Task: estimate the r2SCAN+U result for Li4Mn8Fe3AlO16 [Pmmm].
Answer: net magnetic moment per magnetic atom with unconstrained spin directions 0.27 Bohr magnetons

Task: estimate the r2SCAN+U result for triclinic Fe4Mo2O9 [No. 2].
Answer: net magnetic moment per magnetic atom with unconstrained spin directions 0.00 Bohr magnetons

Q: What does r2SCAN give for KSrMnRuO6 [F-43m]?
A: The net magnetic moment per magnetic atom with unconstrained spin directions is 0.04 Bohr magnetons.

Task: estimate the r2SCAN result for MgFe2RuO6 [R3].
Answer: net magnetic moment per magnetic atom with unconstrained spin directions 0.67 Bohr magnetons